Computed values

## Hf2Zr2SnS10 in P-3m1, neutral Li interstitial, 45-atom cell, from the pure elements
DFT (PBE) results
remark: doubtful: it includes the strain energy of another functional's geometry
E_f: -1.46 eV

## CoCu₂ in P3̄m1, (0001)-oriented surface, t_film = 19.0 Å
revPBE results
surface formation energy: 1.64 J m-2